compound & space group & theory & remark & static dielectric constant \\
\hline
ordered AlP0.5Sb0.5 & Cm & DFT-PBEsol & doubtful & 12.3 \\